Simulation summary

1. P4/nmm BiOF(001) on a P4/mbm RbAlF4(001) substrate: r2SCAN+rVV10 with HSE06 band edges (remark: this method missed its lab check) Ev(BiOF) - Ev(RbAlF4) 0.07 eV, Ec(BiOF) - Ec(RbAlF4) -5.51 eV
2. R3m BaTiO3(11-20) on an I4mm BaSrTi2O6(100) [perovskite (110)] substrate: r2SCAN+rVV10 with HSE06 band edges Ev(BaTiO3) - Ev(BaSrTi2O6) -0.13 eV, Ec(BaTiO3) - Ec(BaSrTi2O6) 0.23 eV
3. I-42d CuAlS2(101) on an I-42d ZnGeP2(101) substrate, fit 2: r2SCAN+rVV10 (remark: this method missed its lab check) Ev(CuAlS2) - Ev(ZnGeP2) -0.33 eV, Ec(CuAlS2) - Ec(ZnGeP2) 0.51 eV
4. Pmc21 AlGaN2(010) [wurtzite (10-10)] on F-43m SiC(111)B: r2SCAN+rVV10 with HSE06 band edges Ev(AlGaN2) - Ev(SiC) -0.46 eV, Ec(AlGaN2) - Ec(SiC) 1.71 eV
5. P-4m2 AlInP2(001) [zincblende (100)] on an I-42d ZnGeAs2(100) substrate, fit 3: r2SCAN+rVV10 with HSE06 band edges (remark: not checked against measurements) Ev(AlInP2) - Ev(ZnGeAs2) -0.79 eV, Ec(AlInP2) - Ec(ZnGeAs2) 0.38 eV
6. Pnma LaAsTe(001) on P-4m2 AlInAs2(001) [zincblende (100)]: r2SCAN+rVV10 with HSE06 band edges Ev(LaAsTe) - Ev(AlInAs2) -0.11 eV
7. Cmcm BaPdS2(010) on a Fd-3m Si(111) substrate: r2SCAN+rVV10 with HSE06 band edges (remark: this method missed its lab check) Ev(BaPdS2) - Ev(Si) -0.38 eV, Ec(BaPdS2) - Ec(Si) -0.29 eV
8. F-43m AgI(100) on an I-42d ZnSnSb2(100) substrate, fit 3: r2SCAN+rVV10 (remark: not checked against measurements) Ev(AgI) - Ev(ZnSnSb2) -0.47 eV, Ec(AgI) - Ec(ZnSnSb2) 1.03 eV
9. F-43m ZnTe(100) on a Pnma LaAsTe(101) substrate: r2SCAN+rVV10 with HSE06 band edges (remark: this method missed its lab check) Ev(ZnTe) - Ev(LaAsTe) -0.13 eV
10. R-3m Bi2Te2Se(0001) on an I4/m CsAgO(110) substrate: r2SCAN+rVV10 with HSE06 band edges (remark: this method missed its lab check) Ev(Bi2Te2Se) - Ev(CsAgO) -0.07 eV, Ec(Bi2Te2Se) - Ec(CsAgO) -2.57 eV
11. P4mm BaTiO3(100) on a F-43m ZnS(110) substrate: r2SCAN+rVV10 with HSE06 band edges Ev(BaTiO3) - Ev(ZnS) -1.32 eV, Ec(BaTiO3) - Ec(ZnS) -1.44 eV
12. I-42d CuAlSe2(101) on an I-42d ZnSnP2(101) substrate, fit 2: r2SCAN+rVV10 with HSE06 band edges (remark: this method missed its lab check) Ev(CuAlSe2) - Ev(ZnSnP2) -0.56 eV, Ec(CuAlSe2) - Ec(ZnSnP2) 0.04 eV
13. R-3m Ba3Nb2O8(0001) on R-3m Al4C3(0001): r2SCAN+rVV10 with HSE06 band edges Ev(Ba3Nb2O8) - Ev(Al4C3) -3.47 eV, Ec(Ba3Nb2O8) - Ec(Al4C3) 0.58 eV
14. R-3m YOF(0001) on a P63mc ZnS(0001)A [4H polytype] substrate: r2SCAN+rVV10 with HSE06 band edges Ev(YOF) - Ev(ZnS) -1.78 eV, Ec(YOF) - Ec(ZnS) 1.44 eV
15. R-3 MgPSe3(0001) on a 6H SiC(0001)B substrate: r2SCAN+rVV10 with HSE06 band edges Ev(MgPSe3) - Ev(SiC) -1.59 eV, Ec(MgPSe3) - Ec(SiC) -1.51 eV
16. P-3m1 SrMg2Bi2(10-11) on an I-42d CuGaTe2(103) substrate: r2SCAN+rVV10 with HSE06 band edges (remark: this method missed its lab check) Ev(SrMg2Bi2) - Ev(CuGaTe2) 0.33 eV